According to MACE-MPA-0+D3(BJ) (machine-learned potential), Na2NbPO6 in R32, No. 155 (remark: without LO-TO splitting) has a highest-frequency Γ mode without LO–TO splitting of 1179 1/cm.
At the LDA level, Ta in Im-3m shows a DOS near EF (about ±0.2 eV) of 1.280 states/eV per atom and a Fermi velocity averaged over the Fermi surface of 6.327 10⁵ m/s.